Computed values

| formula | symmetry | case | method | remark | result |
|---|---|---|---|---|---|
| MoPt2S4Te2 | C2/m | - | PET-OMat-S (machine-learned potential) | - | arithmetic mean of the Voigt and Reuss shear moduli 18.46 GPa; VRH-averaged elastic modulus E 44.17 GPa; Poisson's ratio (Voigt–Reuss–Hill average) 0.196; polycrystalline longitudinal sound velocity 2.700 km s⁻¹; S-wave velocity of the polycrystalline material 1.660 km s⁻¹; Debye characteristic temperature from elastic data 189.2 K |
| ordered In0.2Al0.8N | Imm2 | - | PBEsol | - | arithmetic mean of the Voigt and Reuss shear moduli 102.2 GPa; VRH-averaged elastic modulus E 259.3 GPa; Poisson's ratio (Voigt–Reuss–Hill average) 0.268; calculated Vickers hardness (empirical relation) 15.44 GPa; polycrystalline longitudinal sound velocity 8.669 km s⁻¹ |
| Zr4VC4 | I4/m | - | PET-OMat-S (machine-learned potential) | - | arithmetic mean of the Voigt and Reuss shear moduli 119.4 GPa; VRH-averaged elastic modulus E 291.7 GPa; single-crystal elastic constant C11 337.7 GPa; single-crystal elastic constant C12 93.83 GPa; single-crystal elastic constant C13 81.72 GPa; single-crystal elastic constant C33 382.0 GPa |
| Hf3ZrC3N | Amm2 | - | PET-MAD-S 1.6 (machine-learned potential) | - | arithmetic mean of the Voigt and Reuss shear moduli 168.7 GPa; VRH-averaged elastic modulus E 402.4 GPa; Poisson's ratio (Voigt–Reuss–Hill average) 0.193; polycrystalline longitudinal sound velocity 6.264 km s⁻¹; S-wave velocity of the polycrystalline material 3.863 km s⁻¹; Debye characteristic temperature from elastic data 547.7 K |
| AgCa2GaTe4 | I-42m | - | MACE-MPA-0 (machine-learned potential) | - | arithmetic mean of the Voigt and Reuss shear moduli 5.85 GPa; VRH-averaged elastic modulus E 16.50 GPa; single-crystal elastic constant C11 38.80 GPa; single-crystal elastic constant C12 26.16 GPa; single-crystal elastic constant C13 27.48 GPa; single-crystal elastic constant C33 32.84 GPa |
| CoPt2Cu | P4/mmm | - | EAM (force field) | - | arithmetic mean of the Voigt and Reuss shear moduli 59.67 GPa; VRH-averaged elastic modulus E 163.8 GPa; single-crystal elastic constant C11 311.4 GPa; single-crystal elastic constant C12 147.8 GPa; single-crystal elastic constant C13 193.2 GPa; single-crystal elastic constant C33 239.2 GPa |
| Zr3ZnP | Cmcm | at the lattice parameters of Zr3SiP | PET-MAD-S 1.6 (machine-learned potential) | doubtful: it relaxed to a cell whose proportions differ from the given one's by over 8% | arithmetic mean of the Voigt and Reuss shear moduli 43.41 GPa; VRH-averaged elastic modulus E 116.6 GPa; Poisson's ratio (Voigt–Reuss–Hill average) 0.343; polycrystalline longitudinal sound velocity 5.435 km s⁻¹; S-wave velocity of the polycrystalline material 2.655 km s⁻¹; Debye characteristic temperature from elastic data 327.4 K |
| NiPd3Au3Al | Ama2 | - | EAM (force field) | doubtful: it relaxed to a cell whose proportions differ from the given one's by over 8% | arithmetic mean of the Voigt and Reuss shear moduli 39.03 GPa; VRH-averaged elastic modulus E 108.0 GPa; highest zone-center phonon frequency of the computed cell 272.8 cm^-1; energy relative to the C2/c ordering -3.265 meV atom⁻¹; Poisson's ratio (Voigt–Reuss–Hill average) 0.384; polycrystalline longitudinal sound velocity 3.933 km s⁻¹ |